DFT results

Q: What does rev-vdW-DF2 give for a substitutional Ti impurity at a lattice site 1.2 Å beneath the (110) surface of Rh (remark: this method missed its lab check on pure metals)?
A: The Ti_Rh defect formation energy with chemical potentials from solid Ti and solid Rh is -2.66 eV and the solute segregation energy (zero at the corresponding site 5.2 Å deep, negative where this site is more stable) is -0.17 eV.

Task: estimate the r²SCAN+rVV10 result for bis(ethylbenzene)molybdenum adsorbed on a full inhibitor layer of aniline (bound by aniline → C6H6N* + ½ H2; 2.6 per nm²) on bare Mo(110) slab (1.54 nm² of surface per supercell) (remark: not checked against measurements; a structure isn't fully relaxed).
Answer: molecular adsorption energy (negative if bound) -0.94 eV

Q: What does r²SCAN+rVV10 give for CHF₃ on unpassivated amorphous InGaZnO₄ (molecular adsorption, coverage 0.86 nm⁻²) (remark: one small patch, and a learned potential made the glass)?
A: The deformation energy of the surface is 0.03 eV, the ΔE_def of the adsorbate is 0.06 eV, the interaction energy of the strained adsorbate and surface in the distortion/interaction analysis is -0.84 eV, the nonlocal correlation contribution to the adsorption energy (dispersion) is -0.20 eV, the ZPE change on adsorption is 0.02 eV and the highest-frequency harmonic mode of the adsorbate is 3116 cm^-1.

Task: estimate the LAK on r²SCAN geometries result for an O atom (bonded to 3 Ga; 3.43 Å from the defect) at an O vacancy (charge +2; the missing O was bonded to 3 Ga; nearest metals Ga at 2.4 Å, Ga at 2.4 Å, Ga at 3.0 Å, Ga at 3.2 Å and Ga at 3.5 Å) in non-crystalline Ga₂O₃ (remark: such values missed their lab check; a learned potential made the glass; includes a lasting rearrangement of the glass).
Answer: ¹⁷O quadrupolar coupling constant C_Q 5.76 MHz